Calculated properties

At the GFN1-xTB (tight binding) level, InGaAl2P4 [P3m1] (-1.5% biaxial strain in the (0001) plane) (remark: without LO-TO splitting) shows a highest zone-center phonon of 399 cm-1.

According to MACE-MPA-0 (machine-learned potential), NaGaSe₂ [I4/mcm, no. 140] (remark: without LO-TO splitting) has a highest zone-center phonon of 258 cm-1.

According to PET-OMat-S (machine-learned potential), AgAu₂ [Immm, no. 71] (remark: without LO-TO splitting) has a highest zone-center phonon of 129 cm-1.

At the GGA-PBE level, LuSc₂N₃ [Immm, no. 71] (remark: without LO-TO splitting) shows a highest zone-center phonon of 544 cm-1.

According to SevenNet-l3i5 (machine-learned potential), Mg₂HfGeO₆ [R3, no. 146] (remark: without LO-TO splitting) has a highest zone-center phonon of 661 cm-1.

According to PET-MAD-S 1.6+D3(BJ) (machine-learned potential), InGa₂Al₂P₅ [Cm, no. 8] (remark: without LO-TO splitting) has a highest zone-center phonon of 444 cm-1.

According to PET-OMat-S (machine-learned potential), Al₃BiAsSb [P3m1, no. 156] (remark: without LO-TO splitting) has a highest zone-center phonon of 342 cm-1.

At the PET-MAD-S 1.6 (machine-learned potential) level, CaAgAs [P-62m] (-1.6% biaxial strain in the (0001) plane) (remark: without LO-TO splitting) shows a highest zone-center phonon of 247 cm-1.

As measured, C (Fd-3m) has a highest zone-centre phonon of 1332 cm⁻¹ (diamond, single crystal, T2g, Raman). According to GGA-PBE, C [Fd-3m] (remark: without LO-TO splitting) has a highest zone-center phonon of 1294 cm-1.

At the GGA-PBEsol level, CaPbF₄ [R-3m, no. 166] ((0001) biaxial strain, ε = -1%) (remark: without LO-TO splitting) shows a highest zone-center phonon of 322 cm-1.

At the GGA-PBE level, MgCd₃S₂Te₂ [P3m1, no. 156] (remark: without LO-TO splitting) shows a highest zone-center phonon of 337 cm-1.

According to GGA-PBE, beta-GaAlO₃ [C2/m, no. 12] ((010) biaxial strain, ε = +3.6%) (remark: without LO-TO splitting) has a highest zone-center phonon of 734 cm-1.